First-principles data

Formula	Case	Functional	Remark	log₁₀ of the desorption rate coefficient in s⁻¹ at 200 °C	log₁₀ of the desorption rate coefficient in s⁻¹ at 300 °C	log₁₀ of the desorption rate coefficient in s⁻¹ at 400 °C
adsorbed CO on Al-terminated Ni2Al3(10-11)	-	detailed balance with unit sticking on optB88-vdW//rev-vdW-DF2	the same calculation in rev-vdW-DF2 missed its lab check on binding energies	1.9	4.5	6.3
Al(C2H5)2Cl on η2-CuAl(001) with mixed Al/Cu termination (cell axes ordered b < c < a)	-	detailed balance with unit sticking on r²SCAN+rVV10//rev-vdW-DF2	the same calculation in rev-vdW-DF2 missed its lab check on binding energies	-2.9	0.7	3.2
Rh(acac)(cod) adsorbed on Rh(211)	acac: acetylacetonate, cod: 1,5-cyclooctadiene	detailed balance with unit sticking on r²SCAN+rVV10//rev-vdW-DF2	the same calculation in rev-vdW-DF2 missed its lab check on binding energies; the slab's lower magnetic state isn't used	-26.8	-18.8	-13.2
Al(CH3O)I2 adsorbed on Al-terminated D023-ZrAl3(110)	-	detailed balance with unit sticking on RPBE//rev-vdW-DF2	the same calculation in rev-vdW-DF2 missed its lab check on binding energies	-1.4	2.0	4.3
AlCp adsorbed on Al/Cu-terminated θ-CuAl2(101)	-	detailed balance with unit sticking on RPBE//rev-vdW-DF2	the same calculation in rev-vdW-DF2 missed its lab check on binding energies	4.7	6.6	7.9
H2 adsorbed on Al/Ru-terminated RuAl(110)	-	detailed balance with unit sticking on optB88-vdW//rev-vdW-DF2	the same calculation in rev-vdW-DF2 missed its lab check on binding energies	7.4	8.6	9.4
Ni(dmap)2 adsorbed on Ni/Si-terminated NiSi(111)	dmap: 1-dimethylamino-2-propoxide	detailed balance with unit sticking on optB88-vdW//rev-vdW-DF2	the same calculation in rev-vdW-DF2 missed its lab check on binding energies; some starts fell apart, so it may be short-lived	-33.7	-24.8	-18.6
HF* on Si-terminated HfSi(210) (cell axes b < c < a)	-	detailed balance with unit sticking on rev-vdW-DF2	this method missed its lab check on binding energies	8.3	9.4	10.2
Al(CH3)F2 adsorbed on the Pt(111) surface	-	detailed balance with unit sticking on RPBE//rev-vdW-DF2	the same calculation in rev-vdW-DF2 missed its lab check on binding energies; a bond is so stretched that an adsorbate may be little more than its pieces	8.8	10.2	11.1